r2SCAN-L run on LaZnAl₂Si (I4mm) finished: formation enthalpy = -0.5 eV per atom
r2SCAN-L run on Mg₅Zn₂Se₃Te₄ (R3m) (remark: doubtful: it includes the strain energy of another functional's geometry) finished: formation enthalpy = -1.0 eV per atom